Simulation summary

With B3LYP-D4/C-PCM, we obtain for the reaction intermediate for Al–Sb bond cleavage by OH⁻ in the AlSb cluster model AlCl2(H2O)-SbH2 in aqueous solution (3 further explicit waters, etchant at 1 mol/L, hydrolysis; at this point: with the bond broken and no new group other than water on the metal) an Al–Sb distance to the leaving group of 4.621 Å.
Calculations on the step in which adsorbed Hf(NH)I2 and adsorbed H react to give adsorbed Hf(NH)I and adsorbed HI on Hf/N-terminated HfN(100) with RPBE//rev-vdW-DF2 (remark: a lower minimum lies just before the saddle; the saddle is mainly another motion than the bond's breaking; a reactant or product has no intact minimum) yield a ΔE‡ from the separately adsorbed reactants of 3.02 eV.
Calculations on As on N's site next to Sc on Ga's site in wurtzite GaN [P63mc] (charge +2, spin 1, about Cs symmetry, nucleus: Sc with 4 N at 2.04 to 2.26 Å, 1 As at 2.52 Å and 3 Ga at 2.73 Å, part of the defect, 2.52 Å from the atom with the most spin) with HSE06 yield a local spin population from Voronoi analysis of -0.006 electrons, an atomic s spin population ρ_s (PAW sphere) of -0.002 electrons, a p contribution to the site's PAW-sphere spin magnetisation of -0.002 electrons and a d-projected spin magnetization within the atom's PAW sphere of -0.004 electrons.
With HSE06, we obtain for a Ge dangling bond (backed by three Si) near the interface of SiO2 on relaxed Si0.75Ge0.25(001) (0.5 Å into the Si0.75Ge0.25 from interface 2, total charge 0, reaction: Ge• + H2O → Ge-OH + H) (remark: one path at one site in one model; the released atom ends up bonded, not free; an end point may not be fully relaxed; not checked against measurements) a reverse barrier of 0.69 eV.
Calculations on the ligand transfer F* + Hhfac → hfac* + HF, which hands hfac to a top Sn atom (originally bonded to 5 O and 1 F) on fluorinated rutile SnO2(110) surface with F coverage of 9.3 nm⁻² (surface unit cell of 1.29 nm²) with transition-state theory on r2SCAN+rVV10 (remark: this method missed its lab check on barriers; a lower path may exist; sensitive to the slab's thickness; the products lie above the transition state) yield a log10(k/s⁻¹) from the adsorbed state at 150 °C of 1.7, a log10(k/s⁻¹) from the adsorbed state at 250 °C of 3.8 and a log10(k/s⁻¹) from the adsorbed state at 350 °C of 5.1.
Calculations on an In atom (with a share of the trapped electrons; neighbours O at 2.11, 2.13, 2.24 and 2.34 Å; nearest metal Ga at 2.64 Å; 2.55 Å from the defect) at interstitial H (charge -1; as a hydroxyl; nearest metals In at 2.5 Å, Ga at 2.6 Å, In at 2.6 Å, In at 2.7 Å and In at 3.3 Å) in non-crystalline In-Ga oxide of metal composition In:Ga = 2:1 with r2SCAN (remark: a learned potential made the glass; metals trap two of the electrons, and in HSE06 such forms are almost never as stable as charge +1) yield a Δn_s in the atomic sphere relative to the same atom without the defect of 0.07.
With r2SCAN, we obtain for S-doped GaAlAs2 (P-4m2, 3.12% of As sites substituted, 6.8×10²⁰ cm⁻³) (ordered alloy phase, periodic dopants in the neutral charge state, undoped r2SCAN lattice vectors, spin-orbit effects omitted) (remark: the same calculation in HSE06 missed its lab check; the sampled k-points may miss some valleys) an absorption-edge upshift ΔE (undoped host + jellium, same electron concentration n) of 0.365 eV, an electron effective mass from the plasma frequency (undoped host in jellium, same n) of 0.329 mₑ and an unscreened plasma energy ħω_p of the undoped host at the same electron density in jellium of 1.69 eV.
Calculations on the vacancy–Sn complex (Va_Ga–Sn_Ga) in zinc-blende gallium arsenide [F-43m] (charge 0, spin 1, about Cs symmetry, nucleus: As with 4 Ga at 2.45 to 2.48 Å, 4.1 Å from the atom with the most spin, mean of 2 alike) with DD-PBE0 on HSE06 geometries (remark: probably depends on the cell's size; the isotropic part lacks core polarization) yield an A_iso(⁷⁵As) of 5.08 MHz and a ⁷⁵As dipolar hyperfine coupling A_dip (A∥ = A_iso + 2A_dip) of 8.99 MHz.
Calculations on Ge on Mg's site in MgZnSe2 [P-4m2] (an ordered alloy) with HSE06 (remark: a charge may not be stable) yield a zero-phonon line (ZPL) for electron capture at q = +2 of 1.53 eV, a lattice relaxation energy for electron capture by the +2 charge state of 0.68 eV, a mean energy of the phonons coupled to electron capture by a center of charge +2 of 25 meV, a Huang–Rhys factor S (lower bound, electron capture, q = +2) of 26.9, a classical energy barrier to non-radiative electron capture by the defect in charge state +2 of 0.27 eV and an E_em (radiative e⁻ capture, initial charge +2) of 0.86 eV.
Calculations on F trapped at a vacancy of Ta in Ta4N5 [I4/m] (F next to 2 Ta and 3 N, including the vacancy's formation, F taken from F2 gas, removed Ta referred to the pure element) with RPBE on rescaled r2SCAN geometries (remark: not checked against measurements) yield a solution energy E_sol excluding zero-point energy of 1.55 eV and an impurity solution energy after r2SCAN zero-point correction of 1.59 eV.
Calculations on the O atom (of those within 4 Å) whose 1s level changes most at an O vacancy holding one H (charge -1; with two electrons trapped on metals) in amorphous In-Ga-Zn oxide (In:Ga:Zn = 1:3:2) with r2SCAN ΔSCF (remark: not checked against measurements; a learned potential made the glass; without the cell's charged background, about 0.2 eV higher per unit of positive charge; some sites may ionize in a larger cell; some sites aren't minima in HSE06; some sites include a lasting rearrangement of the glass; most sites are probably less stable than at charge +1) yield an average O 1s binding energy shift of 26 sites with respect to the O average in the defect-free film of -0.41 eV, a minimum ΔE_B(O 1s) over 26 sites, referenced to the mean for O in the defect-free film of -1.13 eV, a maximum ΔE_B(O 1s) over 26 sites, referenced to the mean for O in the defect-free film of 0.42 eV, an average O 1s binding energy of the 7 sites bonded to 2 Ga and 1 Zn minus the average for O in the defect-free film of -0.23 eV, an average O 1s binding energy of the 3 sites bonded to 1 Ga and 2 Zn minus the average for O in the defect-free film of -0.65 eV and an average O 1s binding energy of the 3 sites bonded to 1 In and 2 Ga minus the average for O in the defect-free film of -0.29 eV.
With r2SCAN+rVV10, we obtain for the etch step (*O)3Si(OH) + HF(g) + H2O(g) → (*O)2SiF(OH) + *OH + H2O(g) (HF breaking the Si-O back bond, with H2O as the proton's relay) on low quartz SiO2(10-10) with 7.6 vicinal silanols per square nanometre (1.31 nm² supercell) (remark: charges from the smooth valence density) a Bader effective charge of the reacting Si atom at the reaction's saddle point of 3.26 e and a Bader effective charge of the reacting F atom at the reaction's saddle point of -0.85 e.
Calculations on In-site K (K_In) in cubic ordered In0.25Al0.75P [P-43m] (atomically ordered alloy) with HSE06 yield a zero-phonon line (ZPL) for electron capture at q = -1 of 1.01 eV, a lattice relaxation energy for electron capture by the -1 charge state of 0.22 eV, a mean energy of the phonons coupled to electron capture by a center of charge -1 of 38 meV, a classical energy barrier to non-radiative electron capture by the defect in charge state -1 of 0.70 eV, an E_em (radiative e⁻ capture, initial charge -1) of 0.79 eV and a full width at half maximum of the emission band at 300 K for electron capture at charge -1 of 0.27 eV.
Calculations on a free-standing (101) slab of tetragonal (P42/nmc) ZrO2 with 6 cation layers (1 Nb replacing Zr plus 1 N replacing O per 45 Å² cell, dopants in the surface cation layer, no adsorbates, indices w.r.t. the 3.6 × 3.6 × 5.2 Å cell) with r2SCAN+rVV10 (remark: not checked against measurements; the k-mesh can miss a band edge) yield an ionization energy of the surface near the dopants of 6.81 eV, an IP (far surface) of 6.92 eV, an electron affinity χ on the dopant side of 2.82 eV, a far-side electron affinity of 2.93 eV and a calculated energy band gap (counting any surface states) of 3.98 eV.
With rev-vdW-DF2, we obtain for the band of the symmetric Mo-F stretch of F bonded to three Mo (one mode per cell) at the reacting site before the step WF5* → WF4* + F* (earlier: WF6 dissociates at its bond to F) on pristine Mo(110) slab (1.1 nm² supercell) (remark: such values missed their lab check in r2SCAN+rVV10) a harmonic wavenumber of 396 cm-1.
With HSE06 on r2SCAN geometries, we obtain for a Ga atom (neighbours O at 1.80, 1.84, 1.87 and 1.91 Å; nearest metal Zn at 3.09 Å; 4.81 Å from the defect) at an O vacancy holding one H (charge 0; as H on metal; the missing O was bonded to 3 Ga; nearest metals Ga at 1.6 Å, Ga at 2.0 Å, Ga at 2.1 Å, Zn at 3.2 Å and Zn at 3.3 Å) in non-crystalline Ga-Zn oxide of metal composition Ga:Zn = 1:1 (remark: a learned potential made the glass; it may ionize in a larger cell; this form is never the stable one in HSE06) a s contribution to the local spin moment in the PAW sphere of 0.002 electrons, a p spin population ρ_p inside the atom's PAW sphere of 0.002 electrons and a d spin density integrated over the atom's PAW sphere of 0.001 electrons.